Simulation summary

HSE run on Ca₃In₂O₆ in I4/mmm finished: theoretical bandgap energy = 2.4 eV
HSE run on MnCo3Fe2Ni2 in P-4m2, on the lattice of MnCo3Pt2Ni2 finished: theoretical bandgap energy = 0.0 eV